DFT results

Q: What does DFT-r2SCAN give for P on C's site at the Si core of the 30° Shockley partial in silicon carbide (space group F-43m) (Burgers vector 1/6⟨112⟩, line along ⟨110⟩, glide plane (111), core structure: glide set, with its core atoms paired along the line, one defect per 12.3 Å of line)?
A: The d_NN(P) at the dislocation core, q = +1 is 2.13 angstrom, the Löwdin charge on P at the dislocation core in charge state +1 is -0.13 e, the distance of the lowest-energy site from the dislocation core centre, charge state +1 is 2.7 angstrom and the percentage excess in Voronoi volume, in the pristine core, at its preferred site in charge state +1 is 6.6 %.